DFT (r2SCAN) predicts that PtSc6Se5 (platinum scandium selenide) (C2/m) has an electrons per atom (filled shells, Pt 5d) of 8.8, a band centre from the Fermi level (filled shells, Pt 5d) of -3.99 eV, an electrons per atom (filled shells, Sc 3d) of 1.9, a band centre from the Fermi level (filled shells, Sc 3d) of -2.88 eV, an electrons per atom (filled shells, Se 4p) of 4.8 and a band centre from the Fermi level (filled shells, Se 4p) of -4.76 eV.
DFT (r2SCAN) predicts that Nb12NiGa3 intermetallic (Pmmm) has an electrons per atom (filled shells, Nb 4d) of 4.3, a band centre from the Fermi level (filled shells, Nb 4d) of -2.01 eV, an electrons per atom (filled shells, Ni 3d) of 8.7, a band centre from the Fermi level (filled shells, Ni 3d) of -2.34 eV, an electrons per atom (filled shells, Ga 4s) of 1.0 and a band centre from the Fermi level (filled shells, Ga 4s) of -7.13 eV.